{"compound": "hafnium titanate (HfTiO4)", "space_group": "I-4m2", "system": "+1.5% biaxial strain in the (110) plane", "method": "SCAN", "electron band mass [m₀]": 0.84}
{"compound": "PbSn3O4", "space_group": "Cm", "method": "GLLB-SC", "electron band mass [m₀]": 0.34}
{"compound": "15R-ZnS", "space_group": "R3m", "system": "-3.6% uniaxial strain along [11-20]", "experimental value": "unstrained ZnS (phase not stated): electron mass 0.28 m_e (300 K)", "method": "mBJ", "electron band mass [m₀]": 0.27}
{"compound": "Cd2SnGeO6", "space_group": "R3", "system": "+1.6% biaxial strain in the (0001) plane", "method": "DFT (LDA)", "electron band mass [m₀]": 0.13}
{"compound": "Al2PAs", "space_group": "Pm", "method": "RPBE", "electron band mass [m₀]": 0.32}
{"compound": "GaAl2P3", "space_group": "P3m1", "system": "-0.8% biaxial strain in the (0001) plane", "method": "DFT (LDA)", "electron band mass [m₀]": 0.33}
{"compound": "Pb2HfSnO6", "space_group": "Pmm2", "method": "DFT (PBE)", "electron band mass [m₀]": 0.36}
{"compound": "yttrium orthotantalate (YTaO4)", "space_group": "P21", "system": "+1.6% biaxial strain in the (001) plane", "method": "DFT (PBEsol)", "electron band mass [m₀]": 1.32}